Relaxed structures from a DFT study of Er on Hf's site in HfZrO4 (P-1)

They can include metastable forms and reference structures, such as a clean host or a free molecule. Learned potentials proposed many of the starting structures, and made any amorphous part.

A periodic cell (ErHf11O48Zr12, charge +1), relaxed in r2SCAN with forces of up to 0.51 eV/Å left:
72
Lattice="-6.0065 5.1987 -5.2178 -6.0416 -5.2094 -5.2139 -3.3502 0.0228 10.493" pbc="T T T"
O -8.567 -0.908 -7.01
O -9.127 1.752 -6.861
Zr -10.39 0.043 -6.698
Hf -7.389 -2.417 -6.277
O -10.966 -1.34 -5.287
O -6.364 -3.976 -5.141
O -11.202 1.263 -5.081
O -6.272 1.313 -5.111
O -8.166 3.343 -4.546
O -8.13 -1.769 -4.368
Hf -9.844 -2.844 -4.092
Er -4.769 -2.74 -4.1
Hf -9.896 2.46 -3.963
Zr -6.961 -0.198 -3.685
Zr -12.056 -0.246 -3.641
O -8.696 0.882 -3.465
O -10.475 -1.364 -2.683
O -5.312 3.858 -2.737
O -5.407 -1.268 -2.616
O -5.838 1.375 -2.497
O -5.875 -3.945 -2.444
O -10.97 1.358 -2.418
O -12.803 -0.939 -1.793
O -7.701 -0.909 -1.774
O -2.462 -0.822 -1.778
O -7.661 4.24 -1.85
Zr -9.392 0.198 -1.481
Zr -4.236 0.217 -1.497
Zr -14.482 0.262 -1.44
Hf -6.455 -2.378 -1.073
Hf -6.499 2.763 -1.066
O -8.136 -3.519 -0.751
O -8.188 1.706 -0.772
O -3.08 1.76 -0.776
O -10.019 -1.294 -0.067
O -4.861 -1.312 -0.057
O -5.386 1.251 0.137
O -10.481 1.262 0.197
O -7.2 -1.738 0.806
O -12.4 -1.606 0.845
O -7.225 3.488 0.803
Hf -8.91 -2.82 1.125
Hf -8.915 2.394 1.126
Zr -0.948 -0.25 1.476
Zr -11.06 -0.256 1.601
Zr -6.043 -0.215 1.561
O -2.659 0.821 1.792
O -7.72 0.901 1.847
O -7.716 -4.281 1.871
O -12.57 1.22 2.238
O -9.56 -1.335 2.533
O -9.533 3.867 2.541
O -4.465 -1.343 2.589
O -10.031 -3.801 2.771
O -9.987 1.369 2.78
O -4.925 1.354 2.779
O -6.8 -0.944 3.442
Zr -8.456 0.236 3.778
Zr -3.331 0.222 3.753
Hf -10.598 2.877 4.105
Hf -5.592 -2.376 4.249
Hf -5.559 2.831 4.182
O -7.245 1.722 4.514
O -7.186 -3.614 4.584
O -9.231 -1.201 5.145
O -3.958 -1.273 5.151
O -9.121 3.94 5.157
O -4.45 1.31 5.38
O -6.293 -1.605 6.033
Hf -8.032 2.397 6.362
Zr -5.119 -0.169 6.786
O -6.841 0.953 7.107
